SnO2 in I41/amd, on the lattice of TiO2 / HSE03 / calculated direct band gap 5.842 eV; vs measured: unstrained SnO2 (rutile, P42/mnm): band gap = 3.7 eV (0 K)
beta-BiF<sub>3</sub> / HSE06@PBE / calculated direct band gap 6.769 eV
YInSc2O6 in R32, at 16 GPa / PBEsol0 / calculated direct band gap 4.620 eV
MoSSe in P6<sub>3</sub>mc, uniaxial strain ∥ [1-100]: +1.6%, transverse dimensions constant / GW (G0W0@PBE) (remark: doubtful) / calculated direct band gap 1.902 eV
AlB<sub>3</sub>N<sub>4</sub> in Pmm2, at p = 3 GPa / GLLB-SC / calculated direct band gap 4.944 eV
SnS<sub>2</sub>, freestanding sheet / HSEsol / calculated direct band gap 2.688 eV
CsRbPdIBr5 in Imm2, +3% shear strain between [010] and [100] / HSE06@PBE / calculated direct band gap 1.133 eV
InGa3Se3S in P3m1 / GW (G0W0@PBEsol) / calculated direct band gap 1.501 eV
InScAl<sub>2</sub>N<sub>4</sub> in P-42m / LDA / calculated direct band gap 2.836 eV
CdP<sub>4</sub> in P2<sub>1</sub>/c / PBEsol / calculated direct band gap 0.351 eV; vs measured: band gap = 1.0 eV (monoclinic)
Ga<sub>4</sub>Sb<sub>3</sub>Bi in P-4m2 / HSE06 (remark: doubtful: the k-mesh, or the interpolation on it, may be too coarse) / calculated direct band gap 0.158 eV
GeSi<sub>3</sub>O<sub>8</sub> in C2, (100)-plane biaxial strain: -1% / PBEsol / calculated direct band gap 4.935 eV